Computed values

r2SCAN+U+rVV10 predicts that K3Na3MnBr8 in R-3m has a site-averaged Mn spin moment (incl. induced contributions) of 5 μB.

r2SCAN+U gives MnNb(PO4)2 in P21/m a site-averaged Mn spin moment (incl. induced contributions) of 5 μB and a site-averaged Nb spin moment (incl. induced contributions) of 1 μB.

DFT-r2SCAN predicts that Ac2MgNbO6 in P21/c has a site-averaged Nb spin moment (incl. induced contributions) of 1 μB.

DFT-r2SCAN gives AgAlF5 in Immm a site-averaged Ag spin moment (incl. induced contributions) of 1 μB.